We ran r2SCAN+rVV10 on a surface Si atom (bonded to 3 Si, and to Cl of the adsorbate; 0.4 Å below the adsorbate-free surface's top heavy atom; one of 3 alike) beside reacted GaCl3 (split into Ga (on Si) and 3 × Cl (on Si)) on Si(100)-p(2×2) (clean, buckled dimers) (coverage 0.85 per nm²) (remark: other products may be lower) and found that its min. Si-Si bond distance is 2.34 Å, its length of the longest silicon–silicon bond is 2.41 Å and its surface–adsorbate Si–Cl bond length is 2.12 Å.